ordered Sr₀.₅Ca₀.₅Te₂(100) surface in P4/nbm, 6.8 Å film; N12; theoretical lowest direct bandgap 1.283 eV